Computed values

Q: What does r²SCAN give for MgNi2Sn (space group P63/mmc)?
A: The nearest-neighbour bond length d(Ni–Sn) is 2.54 Å and the nearest-neighbour bond length d(Mg–Ni) is 2.65 Å.

Task: estimate the r²SCAN result for TiPtSi (space group P21/m, No. 11).
Answer: nearest-neighbour bond length d(Pt–Si) 2.37 Å and nearest-neighbour bond length d(Ti–Si) 2.59 Å

Q: What does r2SCAN+U+rVV10 give for CrHBr4 (space group C2/c)?
A: The nearest-neighbour bond length d(H–Br) is 1.70 Å and the nearest-neighbour bond length d(Cr–Br) is 2.50 Å.

Q: What does r²SCAN give for Cr2C (space group P-31m)?
A: The nearest-neighbour bond length d(Cr–C) is 2.00 Å.

Q: What does r²SCAN give for WMoRuPt (space group Pmmm, No. 47)?
A: The nearest-neighbour bond length d(Ru–Pt) is 2.75 Å and the nearest-neighbour bond length d(W–Mo) is 2.75 Å.

Task: estimate the r2SCAN+U result for Ra2UTiO6 (space group I4/mmm, No. 139).
Answer: nearest-neighbour bond length d(Ti–O) 2.00 Å, nearest-neighbour bond length d(U–O) 2.14 Å and nearest-neighbour bond length d(Ra–O) 3.01 Å

Q: What does r²SCAN give for SrGaP (space group Pnma)?
A: The nearest-neighbour bond length d(Ga–P) is 2.45 Å and the nearest-neighbour bond length d(Sr–P) is 3.00 Å.

Task: estimate the r²SCAN result for La2WMoC3 (space group Cm, No. 8).
Answer: nearest-neighbour bond length d(W–C) 2.04 Å, nearest-neighbour bond length d(Mo–C) 2.06 Å and nearest-neighbour bond length d(La–C) 2.58 Å

Q: What does r²SCAN give for CsK2IrO4 (space group I4/mmm, No. 139)?
A: The nearest-neighbour bond length d(Ir–O) is 1.85 Å, the nearest-neighbour bond length d(Cs–O) is 2.84 Å and the nearest-neighbour bond length d(K–O) is 3.00 Å.

Task: estimate the r²SCAN result for paranatrolite (Na2Al2Si3O10·3H2O).
Answer: nearest-neighbour bond length d(H–O) 0.97 Å, nearest-neighbour bond length d(Si–O) 1.59 Å, nearest-neighbour bond length d(Al–O) 1.73 Å and nearest-neighbour bond length d(Na–O) 2.34 Å

Q: What does r²SCAN give for Pd4Cu5Ag (space group P4/mmm, No. 123)?
A: The nearest-neighbour bond length d(Pd–Cu) is 2.56 Å and the nearest-neighbour bond length d(Cu–Ag) is 2.65 Å.

Task: estimate the r²SCAN result for K2CaPuO6 (space group Fm-3m, No. 225).
Answer: nearest-neighbour bond length d(Pu–O) 1.96 Å, nearest-neighbour bond length d(Ca–O) 2.31 Å and nearest-neighbour bond length d(K–O) 3.02 Å

Task: estimate the r²SCAN result for Ra2ZnMoO6 (space group Fm-3m, No. 225).
Answer: nearest-neighbour bond length d(Mo–O) 1.94 Å, nearest-neighbour bond length d(Zn–O) 2.18 Å and nearest-neighbour bond length d(Ra–O) 2.91 Å

Q: What does r²SCAN give for Cs2NiCdH6 (space group Fm-3m, No. 225)?
A: The nearest-neighbour bond length d(Ni–H) is 1.51 Å, the nearest-neighbour bond length d(Cd–H) is 2.91 Å and the nearest-neighbour bond length d(Cs–H) is 3.21 Å.

Q: What does r²SCAN give for Y2ScGaO (space group P4/mmm, No. 123)?
A: The nearest-neighbour bond length d(Sc–O) is 2.16 Å, the nearest-neighbour bond length d(Y–O) is 2.36 Å and the nearest-neighbour bond length d(Y–Ga) is 3.20 Å.

Task: estimate the r2SCAN+U result for Ca2CoPdO5 (space group Cmc21).
Answer: nearest-neighbour bond length d(Co–O) 1.90 Å, nearest-neighbour bond length d(Pd–O) 2.00 Å and nearest-neighbour bond length d(Ca–O) 2.31 Å

Task: estimate the r2SCAN+rVV10 result for Fr5HCl4 (space group Immm, No. 71).
Answer: nearest-neighbour bond length d(Fr–H) 3.30 Å and nearest-neighbour bond length d(Fr–Cl) 3.49 Å

Q: What does r²SCAN give for BaPd2SnAs (space group P4/nmm, No. 129)?
A: The nearest-neighbour bond length d(Pd–As) is 2.60 Å, the nearest-neighbour bond length d(Pd–Sn) is 2.75 Å and the nearest-neighbour bond length d(Ba–Pd) is 3.39 Å.

Task: estimate the r²SCAN result for TlMgPuO6 (space group P42nm, No. 102).
Answer: nearest-neighbour bond length d(Pu–O) 2.00 Å, nearest-neighbour bond length d(Mg–O) 2.08 Å and nearest-neighbour bond length d(Tl–O) 2.20 Å

Task: estimate the r2SCAN+rVV10 result for C15H17Br2FeN2O3 (space group P-1, No. 2).
Answer: nearest-neighbour bond length d(Fe–O) 1.90 Å

Task: estimate the r2SCAN+rVV10 result for Cs2HgS2 (space group Pbam).
Answer: nearest-neighbour bond length d(Hg–S) 2.31 Å and nearest-neighbour bond length d(Cs–S) 3.56 Å

Q: What does r²SCAN give for La2Rh2Al (space group C2/c, No. 15)?
A: The nearest-neighbour bond length d(Rh–Al) is 2.57 Å and the nearest-neighbour bond length d(La–Rh) is 3.00 Å.

Q: What does r2SCAN+rVV10 give for Tl3Bi2InTe6 (space group C2/m, No. 12)?
A: The nearest-neighbour bond length d(In–Te) is 3.01 Å, the nearest-neighbour bond length d(Bi–Te) is 3.14 Å and the nearest-neighbour bond length d(Tl–Te) is 3.36 Å.

Task: estimate the r²SCAN result for ScMgNiRu (space group F-43m, No. 216).
Answer: nearest-neighbour bond length d(Mg–Ni) 2.70 Å, nearest-neighbour bond length d(Sc–Ni) 2.70 Å and nearest-neighbour bond length d(Sc–Ru) 2.70 Å